- V3Re5B4 (space group P1): DFT-r2SCAN enthalpy of formation -0.52 eV/atom